Simulation summary

Task: estimate the r2SCAN result for SrRuTeO6 [P312].
Answer: largest atomic spin magnetic moment 1.531 μB

Task: estimate the HLE16 result for Cu2B2S3Se [Pc].
Answer: calculated energy band gap 2.8 eV

Q: What does r2SCAN give for GaAl2B2As5 [R3m]?
A: The V/N is 19 Å3/atom.

Q: What does r2SCAN give for CaNbVO6 [Cm]?
A: The photon energy at which the absorption coefficient reaches 10 μm⁻¹ is 3.071 eV, the optical constant n at 589 nm is 2.408, the 589 nm extinction coefficient is 0.000 and the optical constant n at 193 nm is 2.027.

Q: What does HSE12s give for a sheet of Ge2SeTe (+3% uniaxial strain along a shortest lattice vector, other dimensions held) (remark: doubtful)?
A: The electron affinity (EA) is 3.7 eV.

Task: estimate the HSE06 result for InGaB2As4 [Cm] (at 2.5 GPa).
Answer: photon energy at which the absorption coefficient reaches 10 μm⁻¹ 2.740 eV, R at 589 nm 32.15 %, optical constant n at 589 nm 3.610, 589 nm extinction coefficient 0.172, optical constant n at 193 nm 2.109 and 193 nm extinction coefficient 3.100

Q: What does HSE06 give for VTiSi4 [F222]?
A: The average DOS within approximately ±0.2 eV of the Fermi level is 0.215 states/eV per atom.

Q: What does PBEsol give for In4P2AsSb [P3m1]?
A: The V/N is 28 Å3/atom.

Q: What does rMS-RPBEl give for Ag2SnSbS4 [P2/m]?
A: The average DOS within approximately ±0.2 eV of the Fermi level is 0.207 states/eV per atom.

Q: What does r2SCAN+rVV10 give for Pd4AuAgSn4 [Pm]?
A: The formation energy from the elements is -0.4 eV per atom.

Task: estimate the MACE-MPA-0 (machine-learned potential) result for ZrB2C [R-3m] (remark: without LO-TO splitting).
Answer: highest-frequency Γ mode without LO–TO splitting 1365 cm⁻¹

Q: What does HSE06 give for KMgCl3 [Pm-3m]?
A: The formation energy from the elements is -2.0 eV per atom.